Crystal  Space group  System  Method  Result  experimental value
CuNbO3  R-3c  -2.4% uniaxial strain along [1-100]  DFT-LDA  a 5.035 Å; length of lattice vector c 14.23 Å; calculated density 6.393 g cm⁻³; mean distance to the closest neighbouring atom 1.930 Å; minimum first-shell coordination distance d_min of O 1.909 Å; maximum first-shell bond length around oxygen 1.994 Å  -
tetragonal perovskite O₃RuSr  I4/mcm, #140  +0.75% biaxial strain in the (001) plane  GGA-PBEsol  a 5.530 Å; length of lattice vector c 7.861 Å; calculated density 6.540 g cm⁻³; mean distance to the closest neighbouring atom 2.088 Å; minimum first-shell coordination distance d_min of Sr 2.540 Å; maximum first-shell bond length around strontium 3.026 Å  unstrained O3RuSr (orthorhombic, Pnma): density 6.484 g/cm³
ordered Mg₀.₂₅Zn₀.₇₅O  Cm, #8  -1.5% biaxial strain in the (100) plane  GGA-PBE  a 22.05 Å; cell length b 3.242 Å; length of lattice vector c 5.591 Å; calculated density 4.884 g cm⁻³; mean distance to the closest neighbouring atom 1.981 Å; minimum first-shell coordination distance d_min of O 1.965 Å  -
HfTiB2  Pmc21  +1% uniaxial strain along [100]  GGA-PBEsol  a 3.151 Å; cell length b 4.725 Å; length of lattice vector c 6.266 Å; calculated density 8.827 g cm⁻³; mean distance to the closest neighbouring atom 2.125 Å; minimum first-shell coordination distance d_min of B 1.851 Å  -